Calculations on ordered Cd0.8Hg0.2Se0.2Te0.8 (space group No. 160) with Stillinger-Weber (force field) (remark: without LO-TO splitting) yield an ω_max(Γ) of 234 1/cm.

Calculations on ZrSc2Ba3O9 (space group No. 164) (under biaxial strain of +4.5% in the (11-20) plane) with r2SCAN (remark: without LO-TO splitting) yield an ω_max(Γ) of 664 1/cm.

Calculations on MnScAsO (space group No. 129) (under biaxial strain of +1% in the (001) plane) with r2SCAN (remark: without LO-TO splitting) yield an ω_max(Γ) of 498 1/cm.

With Stillinger-Weber (force field), we obtain for ordered ZnS0.2Se0.6Te0.2 (space group No. 44) (remark: without LO-TO splitting) an ω_max(Γ) of 429 1/cm.